Computed values

| crystal | symmetry | theory | remark | result |
|---|---|---|---|---|
| CuAlGaO4 (copper aluminum gallium oxide) | No. 74 | r²SCAN | doubtful: the cell and its end members may not have kept one structure | mixing enthalpy with respect to Fd-3m CuAl2O4 and Fd-3m CuGa2O4 -12.24 meV/atom |
| Cu2AlGa3O8 (copper aluminum gallium oxide) | No. 166 | PBEsol | - | mixing enthalpy with respect to Fd-3m CuAl2O4 and Fd-3m CuGa2O4 4.028 meV/atom; VRH Poisson's ratio 0.375; longitudinal sound velocity vl (polycrystalline) 6.618 km s⁻¹; speed of sound (shear waves, polycrystal) 2.957 km s⁻¹; ΘD (elastic) 459.7 K |